r2SCAN meta-GGA predicts that GaCr<sub>2</sub>Te<sub>4</sub> [No. 227] has a K<sub>0</sub> of 52 GPa.

r2SCAN meta-GGA gives K<sub>3</sub>Na<sub>3</sub>MgMn<sub>12</sub>Ga<sub>4</sub>As<sub>12</sub>Te<sub>4</sub> [No. 164] a K<sub>0</sub> of 36 GPa.

r2SCAN meta-GGA gives CaB<sub>2</sub>O<sub>4</sub> [No. 15] a K<sub>0</sub> of 85 GPa.

r2SCAN meta-GGA predicts that Li2PdSc4Si8O24 [P-1] has a K<sub>0</sub> of 83 GPa.

DFT (PBEsol) gives NaBaMgGaSe<sub>4</sub> [No. 82] a K<sub>0</sub> of 37 GPa.

r2SCAN meta-GGA predicts that MgMnB<sub>4</sub> [No. 55] has a K<sub>0</sub> of 193 GPa.

r2SCAN meta-GGA predicts that Cs<sub>4</sub>Hg<sub>3</sub>Zn<sub>3</sub>Ge<sub>2</sub>Se<sub>12</sub> [No. 5] has a K<sub>0</sub> of 26 GPa.

r²SCAN+rVV10 gives W<sub>2</sub>Si<sub>3</sub>As<sub>3</sub>SeS<sub>3</sub> [No. 174] a K<sub>0</sub> of 43 GPa.

r²SCAN+rVV10 gives CdIn<sub>6</sub>As<sub>4</sub>Se<sub>4</sub> [No. 216] a K<sub>0</sub> of 47 GPa.

r2SCAN meta-GGA gives BeGeS<sub>2</sub>Cl<sub>2</sub> [No. 88] a K<sub>0</sub> of 20 GPa.

r2SCAN meta-GGA predicts that Ag<sub>2</sub>BeSiO<sub>4</sub> [No. 1] has a K<sub>0</sub> of 138 GPa.

r²SCAN+U predicts that Bi2CuO4 [P4/ncc] has a K<sub>0</sub> of 61 GPa.

r2SCAN meta-GGA gives Ti<sub>20</sub>Ge<sub>9</sub>Sb<sub>3</sub> [No. 6] a K<sub>0</sub> of 132 GPa.

DFT (PBEsol) gives Ba<sub>2</sub>CeTiO<sub>6</sub> [No. 225] a K<sub>0</sub> of 148 GPa.

DFT (PBEsol) gives ZrNb2Be2Ge2 [Immm] a K<sub>0</sub> of 167 GPa.

r2SCAN meta-GGA gives NbNCl [No. 59] a K<sub>0</sub> of 40 GPa.